atomic N adsorbed on GaN(10-10), with one F on each top Ga and one H on each top N, coverage 1.01 per nm² by r2SCAN+rVV10 (remark: at best metastable, as a reacted form is lower in r2SCAN+rVV10; a bond of the surface opens) → shortest N-Ga bond length between adsorbate and surface 1.86 Å, d(N_ads–N_surf), shortest 1.38 Å